DFT results

Within rev-vdW-DF2, atomic H on the Sc-terminated ScSi(010) surface (axes c < a < b, the most weakly bound atom of an adsorbed layer of 10.3 H atoms/nm² (6 per cell), with the others left on the surface, most stable site) is found to have a H height above the topmost atoms of the clean surface of 0.64 Å, a shortest H–Si distance of 1.73 Å, a shortest H–Sc distance of 2.10 Å, a distance between H and its nearest H neighbour in the adsorbed layer of 2.42 Å and a net charge on hydrogen (Bader partitioning) of -0.61 e.

Within rev-vdW-DF2, an interstitial H atom beneath the Mo(100) surface (the most weakly bound atom of an adsorbed layer of 10.1 H atoms/nm² (8 per cell), with the others left on the surface, most stable site up to 2.15 Å deep) is found to have a H height above the topmost atoms of the clean surface of -1.20 Å, a shortest H–Mo distance of 1.83 Å, a distance between H and its nearest H neighbour in the adsorbed layer of 2.37 Å and a net charge on hydrogen (Bader partitioning) of -0.49 e.